* RhCo (R-3m): DFT (r2SCAN) volume 13 Å³ per atom
* Ga6AlN7 (C2/m), +1% biaxial strain in the (100) plane: DFT (PBE) volume 10 Å³ per atom
* NbMoS3Se (P3m1), at a pressure of 3 GPa: optB88-vdW volume 19 Å³ per atom
* Sr2ZrGeO6 (Fm-3m): DFT (PBEsol) lattice parameter a 7.914 angstrom, ρ 5.830 g cm⁻³, ⟨d_NN⟩ 2.093 angstrom